First-principles data

At the r²SCAN level, Fe at the Ir position in RuIr3 (#221) (1 of 24 replaced) (remark: doubtful) shows a total spin magnetic moment of the cell of 2.877 Bohr magnetons.
According to GGA-PBEsol, a neutral Ba monovacancy (12-fold site) in Ba3Ru2O7 (#139) (supercell of 24 atoms) (remark: doubtful) has a total spin magnetic moment of the cell of 5.902 Bohr magnetons.
At the r2SCAN+rVV10 level, Sc substituting for Cd in chalcopyrite CdGeP2 (I-42d) (1 in 8) (remark: doubtful: the moment doesn't fit the electron count, so bands are partly filled on this k-mesh) shows a total spin magnetic moment of the cell of 0.704 Bohr magnetons and a highest spin moment of any atom of 0.237 Bohr magnetons.
According to r²SCAN, S at the Br position (site 3 of 6) in RbGaBr6 (#1) (1 of 18 replaced) has a total spin magnetic moment of the cell of 1 Bohr magnetons and a highest spin moment of any atom of 0.482 Bohr magnetons.
According to rVV10, Be substituting for Se (site 2 of 2) in epsilon-InSe (P-6m2) (1 in 16) (remark: doubtful) has a total spin magnetic moment of the cell of 0.218 Bohr magnetons and a highest spin moment of any atom of 0.053 Bohr magnetons.
At the HSE level, a neutral In antisite on the P site (site 1 of 3) in InGa5P6 (#115) (supercell of 24 atoms) (remark: doubtful: a missing or small moment may come from starting with too little spin, or none) shows a total spin magnetic moment of the cell of 0.000 Bohr magnetons and a highest spin moment of any atom of 0.000 Bohr magnetons.
At the HISS level, Nb substituting for Zr in CrTi2ZrN4 (P4/mmm) (1 in 4) (remark: doubtful) shows a total spin magnetic moment of the cell of 6.42 Bohr magnetons.
At the r²SCAN level, Cl at the O position (site 2 of 3) in La2WO6 (#14) (8.33% Cl-doped) shows a total spin magnetic moment of the cell of 1 Bohr magnetons.
According to r²SCAN, P substituting for Se in CdAl2S3Se (P1) (1 in 5) has a total spin magnetic moment of the cell of 1 Bohr magnetons and a highest spin moment of any atom of 0.480 Bohr magnetons.
According to SCAN+rVV10, Te at the Sb position in Ca4Sb2S (#122) (1 of 8 replaced) has a total spin magnetic moment of the cell of 0.999 Bohr magnetons and a highest spin moment of any atom of 0.055 Bohr magnetons.
At the GGA-PBEsol level, Ir at the Si position (site 2 of 5) in 15R-SiC (1 of 20 replaced) (remark: doubtful) shows a total spin magnetic moment of the cell of 0.219 Bohr magnetons and a highest spin moment of any atom of 0.060 Bohr magnetons.
At the r2SCAN+D3(BJ) level, a neutral native Cu interstitial in RbCu2Br3 (#63) (supercell of 24 atoms) shows a total spin magnetic moment of the cell of 0.994 Bohr magnetons and a highest spin moment of any atom of 0.194 Bohr magnetons.
According to r²SCAN, Hg substituting for In in InAl6Sb7 (R3m) (1 in 4) (remark: doubtful: the moment doesn't fit the electron count, so bands are partly filled on this k-mesh) has a total spin magnetic moment of the cell of 0.556 Bohr magnetons and a highest spin moment of any atom of 0.076 Bohr magnetons.
At the r2SCAN+rVV10 level, Au at the Ni position in spinel Ni2GeO4 (1 of 8 replaced) (remark: doubtful: the moment doesn't fit the electron count, so bands are partly filled on this k-mesh) shows a total spin magnetic moment of the cell of 14.88 Bohr magnetons and a highest spin moment of any atom of 1.683 Bohr magnetons.
At the r²SCAN level, a neutral Na monovacancy (site 1 of 2) in Na2CaSnBr6 (#146) (supercell of 30 atoms) shows a total spin magnetic moment of the cell of 1 Bohr magnetons and a highest spin moment of any atom of 0.267 Bohr magnetons.
According to HSE, Co at the Fe position in Yb2FeS4 (#141) (1 of 4 replaced) (remark: 4f moments left out) has a total spin magnetic moment of the cell of 13 Bohr magnetons and a highest spin moment of any atom of 3.477 Bohr magnetons.
According to PBEsol+SOC, P at the O position (site 6 of 8) in Ga3AlSiO8 (#8) (1 of 16 replaced) has a total spin magnetic moment of the cell of 1 Bohr magnetons, a highest spin moment of any atom of 0.326 Bohr magnetons and a magnitude of the largest atomic orbital magnetic moment of 0.003 Bohr magnetons.
According to HSE12s, Cd at the Ga position (site 6 of 8) in Ga8TeSe5S2 (#1) (1 of 16 replaced) (remark: doubtful) has a total spin magnetic moment of the cell of 0.500 Bohr magnetons and a highest spin moment of any atom of 0.072 Bohr magnetons.
According to DFT-LDA, a neutral Al monovacancy (site 3 of 3) in InAl3P3As (#25) (supercell of 32 atoms) (remark: doubtful) has a total spin magnetic moment of the cell of 0.931 Bohr magnetons.
According to SCAN+rVV10, a neutral N monovacancy in OsCd2C6N6 (#162) (supercell of 30 atoms) has a total spin magnetic moment of the cell of 1.001 Bohr magnetons and a highest spin moment of any atom of 0.252 Bohr magnetons.
According to r2SCAN+D3(BJ), P substituting for S (site 1 of 2) in GaSH (P1) (1 in 8) has a total spin magnetic moment of the cell of 1 Bohr magnetons and a highest spin moment of any atom of 0.293 Bohr magnetons.
At the Hartree-Fock level, a neutral Ge monovacancy in Sr3GeO5 (#215) (supercell of 36 atoms) shows a total spin magnetic moment of the cell of 4 Bohr magnetons and a highest spin moment of any atom of 0.927 Bohr magnetons.
At the r²SCAN level, Ge at the Sb position in La3SbO3 (#12) (16.7% Ge-doped) (remark: doubtful) shows a total spin magnetic moment of the cell of 0.333 Bohr magnetons and a highest spin moment of any atom of 0.078 Bohr magnetons.
At the r²SCAN level, In substituting for Sr in Sr3ScRhO6 (R-3c) (1 in 12) shows a total spin magnetic moment of the cell of 1 Bohr magnetons and a highest spin moment of any atom of 0.209 Bohr magnetons.